Calculated properties

Within PBEsol on HSE06 geometries, a Ga dangling bond (backed by two As and one O) with Si in place of the Ga (charge +2; 0.9 Å into the In0.5Ga0.5As from the interface; nearest its centre are Si at 0.0 Å, O at 1.6 Å and As at 2.3 Å) in a stack of Al$_2$O$_3$ on In$_{0.5}$Ga$_{0.5}$As(001) (cation-term.) (remark: atoms' shifts narrowly missed their lab check; one small model of the interface; the alloy is an ordered stand-in; includes a wider rearrangement of the stack; the defect has rebonded away from its first site) is found to have a defect-induced initial-state ΔE$_B$(In 3d) for one atom at a distance of 3.9 Å from the defect center of 0.74 eV, a defect-induced initial-state ΔE$_B$(O 1s) for one atom at a distance of 3.9 Å from the defect center of 0.32 eV, a defect-induced initial-state ΔE$_B$(O 1s) for one atom at a distance of 4.0 Å from the defect center of 0.35 eV, a defect-induced initial-state ΔE$_B$(As 3d) for one atom at a distance of 4.1 Å from the defect center of 0.57 eV, a defect-induced initial-state ΔE$_B$(In 3d) for one atom at a distance of 4.1 Å from the defect center of 0.40 eV and a defect-induced initial-state ΔE$_B$(O 1s) for one atom at a distance of 4.1 Å from the defect center of 0.36 eV.